Ca6SnO8 (Fm-3m) was studied in G0W0 with spin-orbit coupling, where its calculated bandgap equals 5.68 eV.
AgGaAl4S8 (P-42m) was studied in HSE06, where its calculated bandgap equals 3.04 eV.